* single Co atom adsorbed on Cu(111) at a biaxial strain of −3%: RPBE (remark: not checked against measurements) lowest hopping diffusion barrier 0.022 eV